compound, symmetry, functional, result, measured
O₃Rb₂Zr, No. 12, DFT-r2SCAN, formation enthalpy -2.6 eV/atom, -
B(C(F)F)Cl₂ at 100 °C, -, "PySCF (B3LYP, small basis)", E_saddle (oxide) 0.23 eV; ΔE_r on the oxide surface -0.53 eV; decimal logarithm of the selectivity in favour of oxide -3.16, -
Re₈ThU₃, No. 8, DFT-r2SCAN, D_calc 18.08 g cm⁻³; decomposition energy ΔE_d (compound minus competing phases) 8 meV atom⁻¹; cohesive energy 6.92 eV/atom; N(E_F) 1.14 per eV per atom, -
(331) AuIrLa₂ surface, No. 225, r²SCAN+rVV10, E_surf 1.1 J m⁻², -
CaThSi2, Pmmn, r²SCAN+rVV10, D_calc 5.73 g cm⁻³; decomposition energy ΔE_d (compound minus competing phases) 17 meV atom⁻¹; cohesive energy 5.21 eV/atom; N(E_F) 0.48 per eV per atom, -
Si(111) surface with 2/3 ML CH₃ and 1/3 ML Br, -, DFT-HSE06, surface ionization potential 4.98 eV; electron affinity energy 3.85 eV, -
(130) CrB-type BNb surface, -, DFT-PBE, E_vac − E_F 4.4 eV, BNb (Cmcm): work function = 3.61 eV (298 K)
−1.15%-strained GaIn₃As₃P, -, "HSE with spin-orbit coupling, exact exchange interpolated by composition", "min(E_X, E_L) − E_Γ 0.476 eV", -
"Si: silicon with 2 P added and 1 Si removed, structure a78e8b", -, our DFT code (PBEsol), net change in energy since the start -0.47 eV, -
Os₂Re₂Ru, No. 40, DFT-PBEsol, volume 14 Å3/atom, -
BiVO4, Pbcn, DFT-HSE06, calculated band gap 3.7 eV, -
neighboring F–Y pair with F in fourfold coordination in 2 nm of HfO₂ atop 1.4 nm of SiO₂, -, DFT-PBEsol, equivalent oxide thickness t_eq 1.85 nm, -
ordered Ge₀.₁Si₀.₉C, No. 8, G₀W₀@r²SCAN, calculated G0W0 band gap 3.44 eV, -
AlMo6S8, P1, DFT-r2SCAN, D_calc 5.20 g cm⁻³; decomposition energy ΔE_d (compound minus competing phases) 28 meV atom⁻¹; cohesive energy 4.89 eV/atom; N(E_F) 0.51 per eV per atom, -
B₄HfMg₃, No. 187, DFT-PBEsol, D_calc 4.80 g cm⁻³; N(E_F) 0.20 per eV per atom, -
(331) Heusler AlAu₂Cu surface, -, DFT-r2SCAN, E_surf 1.1 J m⁻², -
(111) GePtRh surface, No. 62, DFT-r2SCAN, E_vac − E_F 5.0 eV, -
AuBr₅Pb₂, No. 14, DFT-HSE06, calculated direct band gap 2.87 eV, -
BeMgSi, No. 129, DFT-r2SCAN, volume 15 Å3/atom, -
F₆KTlZn₂, No. 225, DFT-r2SCAN, volume 14 Å3/atom, -
Cu2Ga2Al, P-3m1, DFT-r2SCAN, magnetic moment 0.0 Bohr magnetons per atom, -
Ir3Ge7-type Mo₃Sb₇, -, DFT-r2SCAN, magnetic moment 0.0 Bohr magnetons per atom, -
"MoS2: monolayer MoS2 with 2 O and 1 H added, and 1 Mo removed, structure e1eba8", -, our DFT code (PBEsol), net change in energy since the start -3.94 eV, -
As₂Ni₄Yb, No. 136, DFT-r2SCAN, D_calc 9.63 g cm⁻³; decomposition energy ΔE_d (compound minus competing phases) 1 meV atom⁻¹; cohesive energy 4.37 eV/atom; N(E_F) 0.89 per eV per atom, -